- Rh4CuAl3 (Pmmm): optB88-vdW density of states within about 0.4 eV of the Fermi level 0.402 states/eV per atom
- HfTiMoNi (110) surface (P4mm), 4.5 Å thick layer: optPBE-vdW work function 4.33 eV
- ScGeTaO6 (P4_2nm): PBEsol elastic constant C13 143.0 GPa, elastic constant C33 466.9 GPa, elastic constant C44 99.36 GPa, Poisson's ratio (Hill average) 0.286, longitudinal speed of sound in a polycrystal 7.338 km/s, transverse speed of sound in a polycrystal 4.017 km/s
- PoSbBr (P3m1): rVV10 lowest optical phonon at the zone centre (negative if imaginary) 65.16 cm⁻¹
- TiTaC2 (P4mm), Hf substituting for Ta (site 3 of 3), 1 in 12: r²SCAN density of states within about 0.4 eV of the Fermi level 0.267 states/eV per atom
- Zr2Br5Cl (Amm2), Ti substituting for Zr, 1 in 8: r²SCAN+D3(BJ) computed widest gap near the Fermi level 1.142 eV, computed gap between filled and empty levels 0.000 eV
- Cd3Zn2S2Se3 (R3m), (11-20) surface, 8.2 Å film: r²SCAN computed band gap 2.09 eV
- Mg4Co (001) surface (C2/c), 11.7 Å thick layer: HISS net magnetic moment 0.34 μB/atom
- BaCu2Si (R-3m), Ni substituting for Cu, 1 in 16: HSE06 (remark: doubtful: it includes the strain energy of another functional's geometry) substitution energy -0.37 eV
- InGa3N2Sb2 (R3m), (11-20) surface, 7.6 Å film: PET-MAD-S 1.6 (machine-learned potential) surface energy 0.09 J/m2
- TaPt9Cu2 (P4/mmm), Mo atom occupying a Ta lattice site (MoTa), 1 in every 4 substituted: HSE06 density of states within about 0.4 eV of the Fermi level 0.641 states/eV per atom
- Hf3Zn3N (Fd-3m), Y atom occupying a Hf lattice site (YHf), 1 in every 12 substituted: r²SCAN lattice constant a 12.01 Å, mean distance from the doped site to its 2 nearest neighbours 2.357 Å, change in volume per atom 1.594 %
- Ca4CuNi3Si8 (C2/m): PBEsol density 3.798 g/cm³, mean distance to the nearest neighbour 2.480 Å, lattice constant a 22.18 Å, lattice constant b 3.857 Å, lattice constant c 6.694 Å, β of the conventional cell 107.5 °
- CoPt3 (100) surface (I4/mmm), 7.6 Å thick layer: WC density of states within about 0.2 eV of the Fermi level 1.556 states/eV per atom, spin polarisation near the Fermi level -47.19 %, largest spin moment on one atom 2.113 μB
- SiC (silicon carbide), nanosheet: WC computed widest gap near the Fermi level 2.453 eV, computed gap between filled and empty levels 2.453 eV
- PdZrMoSe6 (Cm), neutral B interstitial (B_i), 27-atom simulation cell: r²SCAN+rVV10 density of states within about 0.4 eV of the Fermi level 0.285 states/eV per atom
- Ni3V2O8 (Cmce), Pd substituting for Ni (site 1 of 2), 1 in 6: PBEsol substitution energy 1.88 eV
- Ba2HfZr2O8 (C2/m): PBEsol formation energy -3.41 eV/atom
- HfNi9Si2 (P4/mmm): MVS density of states within about 0.4 eV of the Fermi level 0.575 states/eV per atom
- InS (indium monosulfide), Ge atom occupying an In lattice site (GeIn) in a sheet, 1 in every 18 substituted: r²SCAN (remark: doubtful) net spin moment of the cell 0.500 μB, largest spin moment on one atom 0.074 μB
- In3AlSb4 (C2), neutral Al vacancy, 48-atom cell: r²SCAN computed widest gap near the Fermi level 0.460 eV, computed gap between filled and empty levels 0.000 eV
- AgGaSnS4 (I-4), Bi atom occupying a Sn lattice site (BiSn), 1 in every 5 substituted: PBEsol net spin moment of the cell 0.972 μB, largest spin moment on one atom 0.131 μB
- In6GaP6Sb (Cm), neutral Ga-on-In antisite (site 2 of 6), 42-atom cell, from the pure elements: WC (remark: doubtful: it includes the strain energy of another functional's geometry) formation energy -0.25 eV
- Y2CuSe (100) surface (Cmcm), 15.4 Å thick layer: r²SCAN surface energy 1.26 J/m2
- Mg6ZrO8 (Fm-3m), P substituting for O (5-fold site), 1 in 32: r²SCAN+D3(BJ) net spin moment of the cell 1 μB, largest spin moment on one atom 0.509 μB
- Mg2SiO4 (magnesium orthosilicate) (Fd-3m), Te atom occupying a Si lattice site (TeSi), 1 in every 8 substituted: mBEEF (remark: doubtful: it includes the strain energy of another functional's geometry) substitution energy 7.12 eV
- Y4N3 (100) surface (I4/mmm), 7.3 Å thick layer: SOGGA density of states within about 0.2 eV of the Fermi level 0.436 states/eV per atom
- corundum-type Ti2O3 (R-3c), H substituting for O, 16.7% H: PBEsol+DMFT largest lasting moment of a d shell in the paramagnet 0.215 μB, largest instantaneous moment of a d shell 1.418 μB
- SrV2O5 (P2_1/m), neutral vacancy on the vanadium sublattice (v_V), 32-atom simulation cell: PBEsol+SOC computed widest gap near the Fermi level 1.423 eV
- Ga2Al6N7P (P3m1): PBEsol bulk modulus 171 GPa
- Ca4AuGa3 (Pmm2), neutral Au on the Ga site (AuGa) (site 2 of 3), 32-atom simulation cell: r²SCAN density of states within about 0.4 eV of the Fermi level 0.652 states/eV per atom
- orthorhombic CaZrO3 (Pnma), Rh substituting for Ca, 1 in 8: HISS (remark: doubtful) computed widest gap near the Fermi level 4.300 eV